C at the asymmetric 35.4° grain boundary (1 -4 1)/(-11 -4 5) (Σ27) in fcc Cu, lowest arrangement found, 4.92 solute atoms per nm² | r²SCAN (remark: not checked against measurements; a lower structure may exist) | segregation energy per solute, mean, from its most favourable site in bulk Cu (negative if bound): -1.28 eV